crystal	symmetry	system	method	remark	result
RhNi2	P-3m1	-	GGA-PBE	-	DOS within ~0.2 eV of E_F 1.590 states/eV per atom; mean Fermi velocity ⟨v_F⟩ 2.749 10⁵ m/s; spin polarisation of the electronic states near the Fermi level -49.28 %; maximum atom-resolved spin moment 0.765 μB
MoReS4	P-6m2	at 2 GPa	rev-vdW-DF2	-	DOS within ~0.2 eV of E_F 0.564 states/eV per atom; maximum atom-resolved spin moment 0.000 μB
Bi2TiScO6	Amm2	on the lattice of Bi2TiAlO6	r2SCAN+rVV10	-	DOS within ~0.2 eV of E_F 0.296 states/eV per atom
bcc Mo	-	-1.2% uniaxial strain along [111]	GGA-PBEsol	-	DOS within ~0.2 eV of E_F 0.614 states/eV per atom; mean Fermi velocity ⟨v_F⟩ 8.024 10⁵ m/s; energy relative to the unstrained structure 2.422 meV per atom; uniaxial stress σ (positive in tension) -3.900 GPa
half-Heusler LuPtBi	-	-	GGA-PBE	-	DOS within ~0.2 eV of E_F 0.075 states/eV per atom
MnVP2	P-3m1	-	WC	-	DOS within ~0.2 eV of E_F 0.735 states/eV per atom; mean Fermi velocity ⟨v_F⟩ 2.533 10⁵ m/s; spin polarisation of the electronic states near the Fermi level 10.89 %; maximum atom-resolved spin moment 1.354 μB
ZrNbTi2Si4	Pmm2	-	r²SCAN	-	DOS within ~0.2 eV of E_F 0.519 states/eV per atom
MnTe	P63/mmc	-	WC	doubtful	DOS within ~0.2 eV of E_F 0.342 states/eV per atom
LaAu3InAl	P2/m	-	RPBE	-	DOS within ~0.2 eV of E_F 0.461 states/eV per atom
C54 TiSi2	-	-1.2% biaxial strain in the (001) plane	GGA-PBE	-	DOS within ~0.2 eV of E_F 0.371 states/eV per atom; energy relative to the unstrained structure 4.133 meV per atom; avg. in-plane stress (+ = tension) -4.155 GPa
Mn3FeSi4	R3	+3% shear strain between [1-100] and [11-20]	GGA-PBEsol	-	DOS within ~0.2 eV of E_F 0.768 states/eV per atom; spin polarisation of the electronic states near the Fermi level -38.41 %; maximum atom-resolved spin moment 0.812 μB; energy relative to the unstrained structure 4.624 meV per atom; τ 4.480 GPa
TaNbCN	P3m1	+1.2% biaxial strain in the (0001) plane	GGA-PBE	-	DOS within ~0.2 eV of E_F 0.649 states/eV per atom; energy relative to the unstrained structure 2.129 meV per atom; avg. in-plane stress (+ = tension) 2.095 GPa
RuPdNi2Ge4	Pm	+0.75% biaxial strain in the (100) plane	LDA	-	DOS within ~0.2 eV of E_F 0.393 states/eV per atom
Zr2S3Se	P3m1	-	PBE+D3(BJ)	doubtful	DOS within ~0.2 eV of E_F 0.195 states/eV per atom
Hf4ZrC2N3	Imm2	+3% biaxial strain in the (001) plane	RPBE	-	DOS within ~0.2 eV of E_F 0.247 states/eV per atom
FePtPdNi	Pmmm	+2% uniaxial strain along [001], other dimensions held	GGA-PBEsol	-	DOS within ~0.2 eV of E_F 0.824 states/eV per atom; mean Fermi velocity ⟨v_F⟩ 3.046 10⁵ m/s; spin polarisation of the electronic states near the Fermi level -58.21 %; maximum atom-resolved spin moment 3.300 μB
ZrTiSi4	F222	+2.25% shear strain between [010] and [100]	AM05	-	DOS within ~0.2 eV of E_F 0.354 states/eV per atom; energy relative to the unstrained structure 2.618 meV per atom; τ 2.443 GPa
Co2C	Pnnm	+1.5% shear strain between [001] and [010]	GGA-PBEsol	-	DOS within ~0.2 eV of E_F 0.938 states/eV per atom; energy relative to the unstrained structure 0.662 meV per atom; τ 1.590 GPa
HgAgO	F-43m	-	r²SCAN	-	DOS within ~0.2 eV of E_F 0.230 states/eV per atom; mean Fermi velocity ⟨v_F⟩ 7.152 10⁵ m/s
Sn3SiGe4	P3m1	+1.5% biaxial strain in the (0001) plane	GGA-PBE	-	DOS within ~0.2 eV of E_F 0.082 states/eV per atom; energy relative to the unstrained structure 4.299 meV per atom; avg. in-plane stress (+ = tension) 1.681 GPa
Ru5Ir	P-6m2	+1.6% uniaxial strain along [1-100]	r²SCAN	doubtful: the k-mesh, or the interpolation on it, may be too coarse	DOS within ~0.2 eV of E_F 0.773 states/eV per atom
CaMoO3	Cmcm	-1.5% biaxial strain in the (001) plane	GGA-PBE	-	DOS within ~0.2 eV of E_F 0.426 states/eV per atom
WRuO4	Cmmm	-1% biaxial strain in the (010) plane	GGA-PBE	-	DOS within ~0.2 eV of E_F 0.446 states/eV per atom; energy relative to the unstrained structure 4.319 meV per atom; avg. in-plane stress (+ = tension) -6.598 GPa
Pt3Zn3Sn2	Pmm2	-1% biaxial strain in the (010) plane	GGA-PBEsol	-	DOS within ~0.2 eV of E_F 0.341 states/eV per atom; avg. in-plane stress (+ = tension) -1.720 GPa
B2 WMo	-	-0.75% biaxial strain in the (001) plane	PBE+rVV10L	-	DOS within ~0.2 eV of E_F 0.522 states/eV per atom; energy relative to the unstrained structure 3.060 meV per atom; avg. in-plane stress (+ = tension) -4.144 GPa
Fe2Co	Fmmm	-0.75% biaxial strain in the (010) plane	LDA	-	DOS within ~0.2 eV of E_F 0.649 states/eV per atom; mean Fermi velocity ⟨v_F⟩ 4.039 10⁵ m/s; spin polarisation of the electronic states near the Fermi level -42.50 %; maximum atom-resolved spin moment 2.544 μB
NbMoTe4	-	sheet, +1% biaxial strain in its plane	r²SCAN	doubtful	DOS within ~0.2 eV of E_F 0.357 states/eV per atom
HfRu2N3	P-3m1	-	AM05	-	DOS within ~0.2 eV of E_F 0.597 states/eV per atom
C11b Cr2Al	I4/mmm	+2% uniaxial strain along [110]	GGA-PBEsol	-	DOS within ~0.2 eV of E_F 0.845 states/eV per atom; mean Fermi velocity ⟨v_F⟩ 2.714 10⁵ m/s; energy relative to the unstrained structure 4.750 meV per atom; uniaxial stress σ (positive in tension) 6.264 GPa
InAgSe	P4/mmm	on the lattice of InNaSe	GGA-PBE	doubtful	DOS within ~0.2 eV of E_F 0.354 states/eV per atom; mean Fermi velocity ⟨v_F⟩ 6.163 10⁵ m/s
In2Ga2SeTe3	Pmm2	+4.5% shear strain between [001] and [100]	GGA-PBEsol	-	DOS within ~0.2 eV of E_F 0.408 states/eV per atom; energy relative to the unstrained structure 5.462 meV per atom; τ 1.419 GPa
LiCaAlP2	Pmmm	-0.75% biaxial strain in the (001) plane	PBEsol+D3	-	DOS within ~0.2 eV of E_F 0.505 states/eV per atom